Computed values

crystal  space group  system  method  remark  M_tot(with vacancy) − M_tot(pristine) [μB]
N3YZr2  #71  neutral nitrogen vacancy  r2SCAN  -  0.00
CdHgSTe  #160  neutral sulfur vacancy  r²SCAN+rVV10  -  0.00
Mn2Ti3O8  P4332  neutral O vacancy  r2SCAN  -  0.00
Cu2Se2SiTe2Zn  #5  neutral copper vacancy  r2SCAN  -  0.00
MgNaO6WY  #4  neutral oxygen vacancy  r2SCAN  -  0.00
AlGeO3  P-31m  neutral O vacancy  r2SCAN  -  0.00
Cu2Te3Ti  #12  neutral copper vacancy  r2SCAN  -  0.00
HfO6Ti2  #136  neutral oxygen vacancy  r2SCAN  unsure  0.00